DFT results

- clean Ru(0001), reaction CH3S* → CH3* + S* at a full inhibitor layer of methanethiol (bound by MeSH → CH3S* + ½ H2; 6.3 per nm²), 1.57 nm² surface unit cell: optB88-vdW//r2SCAN+rVV10 (remark: r2SCAN+rVV10 missed its lab check on layers' densities and losses; the products may lie far above their lowest places) reaction energy to the adsorbed products 0.04 eV
- wurtzite GaN with 25% Zn and 12.5% Nb on the cation sublattice, 0 GPa, Ga30Zn12Nb6N48 quasirandom supercell, single configuration: DFT-LDA (remark: not checked against measurements) ε⊥(0) relative to c at fixed strain 11.99, clamped static relative permittivity along the c axis 14.50
- gas-phase ligand-exchange reaction RhCl(PF3)2 + SiH2Cl2 → RhH(PF3)2 + SiHCl3: ωB97M-V//ωB97X-D3(BJ) (remark: not checked against measurements) ΔHr(T = 298 K) -3.9 kJ mol⁻¹, reaction Gibbs energy ΔrG at 100 °C and 1 bar -4.4 kJ mol⁻¹, reaction Gibbs energy ΔrG at 200 °C and 1 bar -5.1 kJ mol⁻¹, reaction Gibbs energy ΔrG at 300 °C and 1 bar -6.0 kJ mol⁻¹, reaction Gibbs energy ΔrG at 400 °C and 1 bar -7.0 kJ mol⁻¹
- adsorbate-free m-WO3(001), etch step HF(g) → F (on 1 W) + H (on 1 O) (HF splitting its H-F bond, starting over W and O), surface unit cell of 1.08 nm²: transition-state theory on r2SCAN+rVV10 (remark: not checked against measurements) log10 of the rate of passing over the activation barrier in s⁻¹ per available site, gas reactant at 1 Torr, 250 °C 4.8, log10 of the rate of passing over the activation barrier in s⁻¹ per available site, gas reactant at 1 Torr, 600 °C 3.8, log10 of the surface reaction rate constant in s⁻¹ at 25 °C, from the adsorbed state 3.6, log10 of the surface reaction rate constant in s⁻¹ at 250 °C, from the adsorbed state 7.6, log10 of the surface reaction rate constant in s⁻¹ at 600 °C, from the adsorbed state 9.7
- the gas-phase dissociation TiCl3(acac) → TiCl3 + acac, acac: acetylacetonato: r2SCAN-D4//ωB97X-D3(BJ) (remark: not checked against measurements) bond dissociation energy at 0 K 4.07 eV
- gaseous APTES, name: (3-aminopropyl)triethoxysilane: r2SCAN-D4//ωB97X-D3(BJ) adiabatic ionization energy (AIE) 7.51 eV
- gaseous Rh(OMe)⁻, doublet, anion of: methoxorhodium: ωB97X-D3(BJ) (remark: a ground state's spin is unsure) distance between the rhodium and oxygen atoms 2.017 Å
- Sc at the Σ5 (310)[001] symmetric tilt grain boundary in bcc Mo, substituting for Mo 2.1 Å from the boundary plane, one solute atom per 0.78 nm²: DFT (r2SCAN) (remark: this method missed its lab check) E_seg relative to a substitutional site in bulk Mo (negative if bound) 0.09 eV